First-principles data

Within r2SCAN meta-GGA, the Br<sub>i</sub> defect in amorphous hafnium-oxygen (33.3 at.% Hf and 66.7 at.% O) (site-mean value, ε<sub>F</sub> = 0 at VBM, with solid Br<sub>2</sub> as the reservoir) (remark: the same calculation in HSE06 failed its lab check; a learned potential made the glass) is found to have a defect formation enthalpy in charge state +1 of 1.23 eV, a defect formation enthalpy in charge state 0 of 2.79 eV and a defect formation enthalpy in charge state -1 of 3.57 eV.